With HSE, we obtain for the point defect Se(O) in rutile GeO₂ (1 out of 32) a substitution energy of 7.1 eV.
Calculations on the point defect Hf(Zr) in Ir₅ZrP (space group P4/mmm, no. 123) (1 out of 4) with MACE-MPA-0 (machine-learned potential) yield a substitution energy of -0.4 eV.
With PET-OMat-S (machine-learned potential), we obtain for Ca substituting for K in CsK2ScP2O8 (space group P-3m1) (1 in 4) a substitution energy of 0.1 eV.
With PET-OMat-S (machine-learned potential), we obtain for the point defect Ir(Co) (8-fold site) in Ga₃Co₄Fe (space group R-3m, no. 166) (1 out of 16) a substitution energy of 0.0 eV.
With GGA-PBEsol, we obtain for the point defect As(P) (next to 1 B) in AlInBP₃ (space group P3m1, no. 156) (1 out of 27) a substitution energy of 0.6 eV.
Calculations on the point defect Ni(Mo) in MAX-phase GaMo₂C (1 out of 16) with r²SCAN yield a substitution energy of 0.4 eV.
With r²SCAN, we obtain for the point defect Sn(Ge) (site 2 of 3) in wollastonite-type CaGeO₃ (1 out of 6) a substitution energy of 1.5 eV.
With r²SCAN, we obtain for substitutional Br on the As site in CdAs₂ (space group I4₁22, no. 98) (substituted fraction x = 1/16) a substitution energy of 0.9 eV.
Calculations on the point defect Sc(Mg) in MgAs₂ (space group I4₁22, no. 98) (1 out of 8) with AM05 (remark: doubtful: it includes the strain energy of another functional's geometry) yield a substitution energy of -0.1 eV.
Calculations on the point defect Ga(Ni) (next to 8 Al, 5 Ni and 1 Ru) in Al₆Ni₃Co₂Ru (space group Pmm2, no. 25) (1 out of 6) with GGA-PBEsol yield a substitution energy of 1.6 eV.
With rVV10, we obtain for the point defect Re(Hf) in 1T-HfS₂ (1 out of 9) a substitution energy of 4.7 eV.
Calculations on Pb substituting for Ga in Ga4As3Sb (space group I-42m) (1 in 20) with PET-MAD-S 1.6 (machine-learned potential) yield a substitution energy of 1.4 eV.
With MACE-MPA-0 (machine-learned potential), we obtain for the point defect Nb(Ta) in Ir₂TaTi (space group P4/mmm, no. 123) (1 out of 8) a substitution energy of 0.1 eV.
With HSE, we obtain for the point defect C(P) in RhCaP (space group P2₁3, no. 198) (1 out of 8) a substitution energy of 2.9 eV.
Calculations on the point defect Hf(Fe) in AlFeRu₂ (space group R-3m, no. 166) (1 out of 8) with GGA-PBEsol yield a substitution energy of -1.8 eV.
Calculations on the point defect Cd(Zn) in ordered Mg₀.₇₅Zn₀.₂₅O (space group Imm2, no. 44) (1 out of 4) with r²SCAN yield a substitution energy of 1.3 eV.